First-principles data

| Compound | Space group | Case | Theory | Remark | Result |
|---|---|---|---|---|---|
| wz-AlN:Zn,Ti with 16.7% Zn and 16.7% Ti as percentages of all cation sites | - | (0001) film, equibiaxial strain 0%, one SQS realization, cell contents Al32Zn8Ti8N48 | r2SCAN meta-GGA | not checked against measurements | longitudinal acoustic velocity along c (open circuit) 9.10 km s⁻¹ |
| wurtzite GaN | P63mc | As on N's site next to a vacancy of N, charge 0, spin 1/2, about Cs symmetry, nucleus: Ga with 4 N at 1.92 to 1.94 Å, 6.19 Å from the atom with the most spin | r2SCAN on HSE06 geometries | - | CQ(⁶⁹Ga) 3.59 MHz; ∫(ρ↑ − ρ↓) dV over the atom's Voronoi cell 0.011 electrons |
| beta-gallium oxide | C2/m | C_O-C_O associate, charge -1, spin 1/2, on the O site with 3 Ga at a mean 1.87 Å and the O site with 3 Ga at a mean 1.87 Å, about C2h symmetry, nucleus: O with 3 Ga at 1.85 to 1.94 Å, 3.39 Å from the atom with the most spin, mean of 4 alike | r2SCAN on HSE06 geometries | in a test radical the isotropic part was over 25% off the all-electron value | isotropic ¹⁷O HFCC -2.74 MHz; axial component of the ¹⁷O hyperfine tensor, (A∥ − A_iso)/2 -1.58 MHz |
| CH3C(O)CC(CH3)O on the Ru/Si-terminated CsCl-type RuSi(110) surface | - | - | rev-vdW-DF2 | this method missed its lab check | ΔE_form with CH4, H2O and H2 gases as the energy reference 4.67 eV |
| clean Cu(111) compared with amorphous SiO2 with an OH density of 4.1 nm⁻² | - | initial uptake of tetraisopropoxohafnium after the inhibitor (dimethylamino)trimethylsilane (100 Pa; a full layer wherever it stays), precursor partial pressure 10 Pa | transition-state theory on optB88-vdW//r2SCAN+rVV10 (no better than guessing on published processes) | r2SCAN+rVV10 missed its lab check on sticking probabilities; first steps on ideal surfaces, not a film's selectivity; one patch of a glass that a learned potential made; the limits are for a further step that takes 1 s or no time; the slab has a lower form; this approach missed its lab check on selectivity; uptake on Cu(111) may be too high; uptake on SiO2 may be too high | lower bound on the base-10 logarithm of the uptake rate on Cu(111) relative to SiO2 at 250 °C 11.0; upper bound for the uptake rate on Cu(111) relative to that on SiO2, as log10, at 250 °C 12.1 |
| zinc-blende Si0.5Ge0.5 | F-43m | Ga_Si-Sb_Si associate, ordered alloy, ground-state structure in each charge state | DD-r2SCAN | not checked against measurements | relaxation volume in charge state 0 16.1 Å^3; minimum dE_f/dε over defect orientations for biaxial tensile strain in the (001) plane, charge state 0 -115 meV/%; (dE_f/dε_∥)_max over orientations, (001) biaxial strain, tension positive, q = 0 -111 meV/%; strain derivative of the defect formation energy for uniaxial stress along [110] (tensile strain positive), charge state 0, minimum over defect orientations -55 meV/%; highest slope of formation energy vs. tensile strain among defect orientations, uniaxial stress along [110], charge 0 -53 meV/% |
| reaction CH3OH* → CH3* + OH* on Rh(111) precovered with 1.9 acac per nm² | - | 1.57 nm² cell, acac: acetylacetonate | rev-vdW-DF2 | this method missed its lab check on clean surfaces' barriers | activation energy from the adsorbed reactant 1.84 eV; reverse activation energy relative to the separately adsorbed products 1.87 eV; transition-state energy referenced to the vapor-phase reactant 0.89 eV |
| the gas-phase dissociative electron attachment e⁻ + SiH(SiH3)2 → SiH3SiH + SiH3⁻ | - | - | CCSD(T)//ωB97X-D3(BJ) | not checked against measurements | thermochemical threshold Eth(0 K) 1.16 eV |
| neutral Ni atom interacting with a neutral Te atom in vacuum | - | Te → Ni (at rest), vs. E_lab, classical scattering on the repulsive part of V(r), lowest state found | scalar-relativistic r2SCAN | not checked against measurements | nuclear contribution to the stopping cross section at 317 eV 590 eV Å²; nuclear contribution to the stopping cross section at 952 eV 1140 eV Å²; nuclear contribution to the stopping cross section at 3174 eV 2090 eV Å²; nuclear contribution to the stopping cross section at 9522 eV 3330 eV Å² |
| I⁻ + SiFCl2⁺ ion-pair channel of gas-phase SiFCl2I under electron impact | - | - | PBE0-D3(BJ)//ωB97X-D3(BJ) | not checked against measurements | thermochemical threshold Eth(0 K) 8.44 eV |
| Si3H8* → SiH3SiH2* + SiH3* on the Sc/Si-terminated ScSi(010) surface (lattice parameters c < a < b) | - | - | rev-vdW-DF2 | this method missed its lab check; it probably has a faster way to split | activation energy from the adsorbed reactant 0.10 eV; transition-state energy referenced to the vapor-phase reactant -2.17 eV |
| low-density a-InGaZnO4 model with ρ = 4.75 g·cm⁻³ | - | O atom (bonded to 1 In, 1 Ga and 1 Zn; 3.21 Å from the defect) at interstitial H (charge +1; as a hydroxyl; nearest metals In at 2.6 Å, In at 2.6 Å, Ga at 2.8 Å, Zn at 3.4 Å and In at 3.5 Å) | HSE06 on r2SCAN geometries | such values missed their lab check; a learned potential made the glass | NQCC C_Q for ¹⁷O 5.13 MHz |
| CF4 on θ = 0.25 ML O (hcp hollows, 2×2) on Ru(0001) | - | molecular adsorption, coverage 0.99 nm⁻² | vdW-DF2 | not checked against measurements | electronic adsorption energy ΔE_ads, exothermic negative -0.21 eV |
| a free-standing (011) film of 6 cation layers cut from polar orthorhombic (Pca21) HfO2 | - | polar axis c, with 1 × (OH⁻ added on the positive face and H⁺ added on the negative face) per 37 Å² cell | r2SCAN+rVV10 | not checked against measurements | surface excess stress parallel to the cell edge of length 5.22 Å (positive values indicate tension) -0.17 N/m; surface stress f⊥ (perpendicular to the 5.22 Å cell edge, positive for tension) 3.96 N/m; magnitude of the shear component of the surface stress along the 5.22 Å axis 0.16 N/m |
| MoO2Cl2(g) + 3 CH3CH2OH(g) → Mo(s) + 3 CH3CHO(g) + 2 HCl(g) + 2 H2O(g) | - | - | rev-vdW-DF2 | this method missed its lab check, putting depositions too far uphill | ZPE-uncorrected reaction energy (electronic energies only) 3.15 eV; thermodynamic driving force as ΔG of reaction at 200 °C, each gas at 1 bar 0.64 eV; thermodynamic driving force as ΔG of reaction at 300 °C, each gas at 1 bar 0.21 eV; thermodynamic driving force as ΔG of reaction at 400 °C, each gas at 1 bar -0.23 eV |
| bare α-Al2O3(0001) | - | surface Al atom (bonded to 3 O, and to Cl of the adsorbate; 0.3 Å above the adsorbate-free surface's top heavy atom) beside reacted GeCl4 (split into Cl3Ge (on Al and O) and Cl (on Al)), coverage 0.73 per nm² | r2SCAN ΔSCF on r2SCAN+rVV10 geometries | its lab check passed, but had no case like this; other products may be lower | Al 2p3/2 binding energy shift relative to the substrate peak 0.19 eV; Al 2p3/2 XPS shift due to initial-state effects, measured from the substrate's own peak -0.11 eV; relaxation contribution to the Al 2p3/2 chemical shift with respect to the substrate peak 0.30 eV |
| B-doped wurtzite Al0.67Sc0.33N with B on 16.7% of cation sites | - | (0001) film, equibiaxial strain -1%, one SQS realization, cell contents Al24Sc16B8N48 | r2SCAN meta-GGA | not checked against measurements | clamped static relative permittivity perpendicular to the c axis 11.08; ε33^S (static) 15.96 |
| Ta5B6 | Cmmm | - | rev-vdW-DF2 | not checked against measurements | formation enthalpy at 298 K including harmonic vibrational contributions -0.799 eV atom⁻¹ |
| neutral Ba atom interacting with a neutral Pt atom in vacuum | - | collision treated classically, repulsive wall only, lowest state found, as a function of relative translational energy | scalar-relativistic MP2 | not checked against measurements; less sure, as one determinant describes the pair poorly | momentum-transfer cross section at 1000 eV 2.28 Å²; momentum-transfer cross section at 3000 eV 1.28 Å² |
| the gas-phase dissociative ionization e⁻ + ScBr → Sc⁺ + Br + 2 e⁻ | - | - | CCSD(T)//ωB97X-D3(BJ) | not checked against measurements; includes a large, rough spin-orbit shift; a ground state's spin is unsure | thermochemical threshold Eth(0 K) 10.25 eV |
| Zn-doped polar orthorhombic ZrO2 (Pca2₁) with Zn on 6.25% of cation sites and charge-compensating vacancies on 3.12% of O sites | - | fully relaxed (zero stress), one Zr30Zn2O62 SQS realization, single ferroelectric domain, Voigt axes 1 ∥ long lattice vector and 3 ∥ P counted from fluorite | r2SCAN meta-GGA | not checked against measurements | elastic stiffness constant C11 308 GPa; elastic stiffness constant C22 361 GPa; elastic stiffness constant C33 372 GPa; elastic stiffness constant C23 126 GPa; elastic stiffness constant C13 95 GPa; elastic stiffness constant C12 120 GPa |
| freestanding (101)-oriented tetragonal HfO2 (P42/nmc) thin film with a thickness of 6 cation layers | - | indices referred to a 3.6 × 3.6 × 5.2 Å cell, clean surfaces, 1 Be substituting for Hf and 1 O vacancy per 45 Å² surface cell, dopants in the second cation layer from the surface | r2SCAN+rVV10 | this method missed its lab check; the doped film is only metastable; the doped film is only metastable with the dopants in the middle | segregation energy from the film's middle (negative if favorable) -1.524 eV per Be |
| germanium (100)-(2×1) surface with one OH group and one hydrogen atom per dimer and the groups lined up on one side of the row | - | band of the antisymmetric C-H stretch of CH3 bonded to N (the lower in wavenumber of 2 such; 9 modes per cell) at the reacting site after the step O-H* + Hf(NMe2)4 → O-Hf(NMe2)3* + HNMe2, cell area 1.3 nm² | rev-vdW-DF2 | the product may have lower forms | mean bond length ⟨r⟩ of the stretching bonds 1.109 Å |
| Ni(acac)2 adsorbed on Al/Ni-terminated NiAl(110) precovered with 2.4 CH3 per nm² | - | 1.64 nm² cell, acac: acetylacetonate | rev-vdW-DF2 | - | shortest bond from adsorbate Ni to surface Ni 2.56 Å; d_min(Ni–Al), adsorbate Ni to surface Al 2.68 Å; d_min(O–Al), adsorbate O to surface Al 1.92 Å; maximum C–C bond distance in the adsorbate 1.50 Å; d_max(Ni-O) within the adsorbate 2.06 Å; d_max(C-O) within the adsorbate 1.32 Å |
| aqueous reaction in which H2O2 oxidizes the germanium cluster model GeH(GeH3)F-H at its Ge–H bond | - | reactants plus 3 explicit H2O, etchant conc. 1 M, multistep oxidative route | B3LYP-D4/C-PCM | this method missed its lab check; ωB97M-V's barriers for Ge and SiGe are far above those from measured etch rates | Gibbs free energy rise ΔG (25 °C, between the two barrier-defining points of ωB97M-V) 131.2 kJ mol⁻¹ |
| α-silicon nitride | P31c | point defect Sn_Si, 6c site, 4-fold coordinated by nitrogen, average site–N distance 1.74 Å | HSE06 hybrid DFT | the host's gap may be too narrow | (2-/0) defect level above the top of the valence band 4.50 eV; (2-/0) defect level below the bottom of the conduction band 1.63 eV |
| Ga-Zn-O in the amorphous phase (Ga:Zn at. ratio 1:2) | - | O atom (bonded to 1 Ga and 3 Zn; 3.81 Å from the defect) at an O vacancy (charge +2; the missing O was bonded to 4 Zn; nearest metals Zn at 2.2 Å, Zn at 2.6 Å, Zn at 3.0 Å, Ga at 3.1 Å and Zn at 3.2 Å) | r2SCAN meta-GGA | such values missed their lab check; a learned potential made the glass | NQCC C_Q for ¹⁷O 2.15 MHz; asymmetry parameter of the nuclear quadrupole interaction 0.37 |
| AlN (wurtzite), Sc content 50% of all cation sites, Sc in alternate (0001) layers only | - | unstrained single-domain Al24Sc24N48 supercell | DFT (PBEsol) | - | piezoelectric charge constant d31 -12.4 pm/V; piezoelectric charge constant d15 -4.0 pm/V |
| HCO* on Ir(111) | - | - | RPBE//rev-vdW-DF2 | the same calculation in rev-vdW-DF2 missed its lab check | ΔE_form with CH4, H2O and H2 gases as the energy reference 1.79 eV |
| iridium monosilicide (IrSi) | Pnma | freestanding [010]-oriented nanowire, 0.74 nm in diameter,, wire stoichiometry Ir5Si5, 10 atoms in the 1D unit cell | RPBE on rescaled r2SCAN geometries | this method missed its lab check on elements' work functions | WF 4.46 eV |
| parallel-plate capacitor of wurtzite-type Al0.75Sc0.25N(0001) with both Ni(111) plates grounded | - | 8 cation planes thick, ordered alloy with zigzag chains of the rarer cation, fcc Ni strained to fit the film, abrupt single-domain model, at the interface that the polarization points away from | r2SCAN+rVV10 | not checked against measurements | interplanar distance from the film's interfacial cation layer to the nearest electrode plane 2.38 Å; rumpling of the electrode's first atomic plane 0.21 Å; net Bader charge on the half of the electrode adjacent to the interface 2.62 e/nm²; mean magnetic moment in the electrode's first plane 0.78 μB; Bader atomic charge averaged over the film's outermost N atoms -1.97 e; z(outermost N) − z(outermost cations) in the film (z pointing outward) 0.69 Å |
| Al_2 cluster adsorbed on W(110) | - | lowest-energy flat-lying configuration | r2SCAN+rVV10 | - | minimum Al–Al distance within the cluster 2.67 Å; d_min to surface W 2.56 Å; Q_Bader of the cluster 1.48 e; net Hirshfeld spin moment of the cluster 0.0 μ_B; cluster/support interaction energy with the isolated cluster kept at its adsorbed geometry (positive for attraction) 7.30 eV |